First-principles data

Q: What does LDA give for the (11-20) facet of NiAs-type vanadium phosphide (11.0 Å thick film)?
A: The work function φ is 4.76 eV.